Calculated properties

LDA run on ordered Al0.75Ga0.25O (C2) (remark: doubtful: it includes the strain energy of another functional's geometry) finished: GaO–AlO mixing energy (Immm endmembers as reference) = -27.56 meV/atom